cubic lithium bromide (110) grown on indium monoselenide (0001) (P6₃/mmc)
functional: r2SCAN+rVV10 with HSE06 band edges
valence band offset ΔEv (positive if lower in the substrate): -1.54 eV
conduction band offset ΔEc (positive if lower in the substrate): 3.48 eV

cubic barium fluoride (111) grown on cubic indium phosphide (111)A, fit 3
functional: r2SCAN+rVV10 with HSE06 band edges
valence band offset ΔEv (positive if lower in the substrate): -5.49 eV
conduction band offset ΔEc (positive if lower in the substrate): 1.96 eV

R-3m RbLaS2(10-11) on I4/mmm Bi2O2Se(103)
functional: r2SCAN+rVV10 with HSE06 band edges
valence band offset ΔEv (positive if lower in the substrate): -0.634 eV
conduction band offset ΔEc (positive if lower in the substrate): 1.85 eV

orthorhombic silver sulfate (001) grown on orthorhombic disilicon dinitride oxide (010)
functional: r2SCAN+rVV10 with HSE06 band edges
valence band offset ΔEv (positive if lower in the substrate): 0.371 eV
conduction band offset ΔEc (positive if lower in the substrate): -3.12 eV

cubic zinc sulfide (110) grown on hexagonal aluminum nitride (112̄0)
functional: r2SCAN+rVV10 with HSE06 band edges
valence band offset ΔEv (positive if lower in the substrate): 0.690 eV
conduction band offset ΔEc (positive if lower in the substrate): -1.55 eV

cubic scandium oxide (100) grown on rhombohedral alumina(011̄2)
functional: r2SCAN+rVV10 with HSE06 band edges
valence band offset ΔEv (positive if lower in the substrate): 0.839 eV
conduction band offset ΔEc (positive if lower in the substrate): -1.67 eV

R-3m CdCl2(0001) on P-3m1 SnSe2(0001)
functional: r2SCAN+rVV10 with HSE06 band edges
valence band offset ΔEv (positive if lower in the substrate): -2.38 eV
conduction band offset ΔEc (positive if lower in the substrate): 1.22 eV

rhombohedral gallium fluoride (011̄2) grown on hafnium oxide (001) (Pbca), fit 2
functional: r2SCAN+rVV10 with HSE06 band edges
valence band offset ΔEv (positive if lower in the substrate): -2.49 eV
conduction band offset ΔEc (positive if lower in the substrate): -0.737 eV

cubic sodium bromide (100) grown on cubic cesium lead chloride (100)
functional: r2SCAN+rVV10 with HSE06 band edges
valence band offset ΔEv (positive if lower in the substrate): -1.83 eV
conduction band offset ΔEc (positive if lower in the substrate): 1.96 eV

cubic magnesium oxide (100) grown on trigonal lanthanum oxysulfide (0001)
functional: r2SCAN+rVV10 with HSE06 band edges
valence band offset ΔEv (positive if lower in the substrate): -0.580 eV
conduction band offset ΔEc (positive if lower in the substrate): 2.03 eV

rhombohedral yttrium oxyfluoride (0001) grown on cubic boron arsenide (110)
functional: r2SCAN+rVV10 with HSE06 band edges
valence band offset ΔEv (positive if lower in the substrate): -3.61 eV
conduction band offset ΔEc (positive if lower in the substrate): 1.30 eV

monoclinic lutetium niobate (010) grown on monoclinic tantalum oxynitride (100)
functional: r2SCAN+rVV10 with HSE06 band edges
valence band offset ΔEv (positive if lower in the substrate): -1.65 eV
conduction band offset ΔEc (positive if lower in the substrate): 0.471 eV

orthorhombic gadolinium aluminate (100) grown on orthorhombic yttrium orthoferrite (100)
functional: r2SCAN+rVV10 with HSE06 band edges
remark: 4f levels left out
valence band offset ΔEv (positive if lower in the substrate): -0.777 eV
conduction band offset ΔEc (positive if lower in the substrate): 2.43 eV

cubic calcium fluoride (110) grown on tetragonal SrTiN₂(001), fit 2
functional: r2SCAN+rVV10 with HSE06 band edges
valence band offset ΔEv (positive if lower in the substrate): -5.22 eV
conduction band offset ΔEc (positive if lower in the substrate): 2.35 eV

cubic silicon(111) grown on orthorhombic Cu₂MgSiSe₄(010)
functional: r2SCAN+rVV10 with HSE06 band edges
valence band offset ΔEv (positive if lower in the substrate): 0.883 eV
conduction band offset ΔEc (positive if lower in the substrate): -0.118 eV

Fm-3m BaS(100) on Fm-3m ScN(100)
functional: r2SCAN+rVV10 with HSE06 band edges
valence band offset ΔEv (positive if lower in the substrate): -1.48 eV
conduction band offset ΔEc (positive if lower in the substrate): 0.667 eV

cubic sodium chloride (100) grown on monoclinic PbTi₃O₇(001)
functional: r2SCAN+rVV10 with HSE06 band edges
valence band offset ΔEv (positive if lower in the substrate): -1.01 eV
conduction band offset ΔEc (positive if lower in the substrate): 2.38 eV

hexagonal cadmium sulfide (101̄0) grown on cubic zinc thioaluminate (111), fit 2
functional: r2SCAN+rVV10 with HSE06 band edges
valence band offset ΔEv (positive if lower in the substrate): 0.331 eV
conduction band offset ΔEc (positive if lower in the substrate): -0.890 eV

Fm-3m CaSe(100) on F-43m AlSb(110)
functional: r2SCAN+rVV10 with HSE06 band edges
valence band offset ΔEv (positive if lower in the substrate): -1.19 eV
conduction band offset ΔEc (positive if lower in the substrate): 0.105 eV

titanium dioxide (100) (P4₂/mnm) grown on orthorhombic lead chloride (101)
functional: r2SCAN+rVV10 with HSE06 band edges
valence band offset ΔEv (positive if lower in the substrate): -0.481 eV
conduction band offset ΔEc (positive if lower in the substrate): -1.36 eV

cubic barium fluoride (110) grown on silicon carbide (110) (F4̄3m)
functional: r2SCAN+rVV10 with HSE06 band edges
valence band offset ΔEv (positive if lower in the substrate): -3.73 eV
conduction band offset ΔEc (positive if lower in the substrate): 2.88 eV

orthorhombic yttrium orthoaluminate (100) grown on monoclinic Zn₃Mo₂O₉(001)
functional: r2SCAN+rVV10 with HSE06 band edges
valence band offset ΔEv (positive if lower in the substrate): -0.695 eV
conduction band offset ΔEc (positive if lower in the substrate): 2.26 eV

trigonal tin diselenide (0001) grown on hexagonal molybdenum ditelluride (0001)
functional: r2SCAN+rVV10 with HSE06 band edges
valence band offset ΔEv (positive if lower in the substrate): -0.817 eV
conduction band offset ΔEc (positive if lower in the substrate): -0.757 eV

cubic lead fluoride (111) grown on monoclinic lutetium niobate (010)
functional: r2SCAN+rVV10 with HSE06 band edges
valence band offset ΔEv (positive if lower in the substrate): 0.122 eV
conduction band offset ΔEc (positive if lower in the substrate): 0.347 eV